Calculated properties

β-Y2Si2O7 in C2/m, Hf substituting for Y, 1 in 6 / r²SCAN / total magnetization of the cell: 1 Bohr magnetons
K3CrO8 in I-42m, no. 121, neutral Li in an interstitial position, supercell size: 24 atoms / r²SCAN / total magnetization of the cell: 3 Bohr magnetons / maximum atom-resolved spin moment: 1.802 Bohr magnetons
Rb2PdF2Cl2 in Cmmm, no. 65, Se dopant on a Cl site, site fraction 1/8 / r2SCAN+D3(BJ)-ATM / total magnetization of the cell: 1 Bohr magnetons / maximum atom-resolved spin moment: 0.439 Bohr magnetons
SrB2S4 in R-3, no. 148, As dopant on a S site (2-fold site), site fraction 1/24 / TASK / total magnetization of the cell: 1.014 Bohr magnetons / maximum atom-resolved spin moment: 0.358 Bohr magnetons
Ti3NbN4 in Pm-3m, no. 221, Fe dopant on a Ti site, site fraction 1/12 / PBEsol (remark: doubtful) / total magnetization of the cell: 3.225 Bohr magnetons
UOS (uranium oxysulphide) in P4/nmm, no. 129, Br dopant on a S site, site fraction 1/8 / optPBE-vdW / total magnetization of the cell: 16.59 Bohr magnetons / maximum atom-resolved spin moment: 2.056 Bohr magnetons
ordered Sn0.5Ge0.5O2 in C2/m, no. 12, neutral vacant Ge site, supercell size: 36 atoms / r²SCAN / total magnetization of the cell: 4 Bohr magnetons / maximum atom-resolved spin moment: 0.778 Bohr magnetons
Cs2Te3 in Immm, no. 71, Sb dopant on a Te site (4-fold site), site fraction 1/21 / r2SCAN+rVV10 / total magnetization of the cell: 1 Bohr magnetons / maximum atom-resolved spin moment: 0.365 Bohr magnetons
chalcopyrite silver gallium diselenide, Cu dopant on a Ga site, site fraction 1/8 / r2SCAN+D4 (remark: doubtful: the moment doesn't fit the electron count, so bands are partly filled on this k-mesh) / total magnetization of the cell: 1.192 Bohr magnetons / maximum atom-resolved spin moment: 0.206 Bohr magnetons
RbVBr3 in P6_3/mmc, no. 194, neutral vacant vanadium site, supercell size: 30 atoms / r²SCAN / total magnetization of the cell: 13 Bohr magnetons / maximum atom-resolved spin moment: 2.487 Bohr magnetons
HZn2PO5 in P-1, no. 2, Sb dopant on a Zn site (site 2 of 2), doped with 12.5% antimony / LDA / total magnetization of the cell: 1 Bohr magnetons / maximum atom-resolved spin moment: 0.827 Bohr magnetons
BeSe (beryllium selenide) in P4/nmm, no. 129, neutral vacant Be site, supercell size: 64 atoms / rVV10 (remark: doubtful: the moment doesn't fit the electron count, so bands are partly filled on this k-mesh) / total magnetization of the cell: 1.004 Bohr magnetons / maximum atom-resolved spin moment: 0.096 Bohr magnetons
CsH2I in Pmmn, S substituting for I, 1 in 8 / r²SCAN / total magnetization of the cell: 1 Bohr magnetons / maximum atom-resolved spin moment: 0.515 Bohr magnetons
Ca2IrInN in P4/mmm, no. 123, Mn dopant on an Ir site, site fraction 1/6 / r2SCAN+rVV10 (remark: doubtful) / total magnetization of the cell: 2.711 Bohr magnetons
CdZn5SeTe5 in P3m1, no. 156, neutral Cu in an interstitial position, supercell size: 36 atoms / PBEsol (remark: doubtful) / total magnetization of the cell: 0.342 Bohr magnetons / maximum atom-resolved spin moment: 0.037 Bohr magnetons
Hf2CrN3 in P-3m1, no. 164, Co dopant on a Cr site, site fraction 1/8 / r²SCAN (remark: doubtful) / total magnetization of the cell: 17.28 Bohr magnetons